Q: What does r2SCAN give for Mn dopant at the fcc-Cu Σ17[001](410) STGB (substituting for Cu 2.2 Å from the boundary plane, one solute atom per 0.79 nm²) (remark: this method missed its lab check)?
A: The segregation energy from a substitutional site in bulk Cu (negative if bound) is -0.03 eV.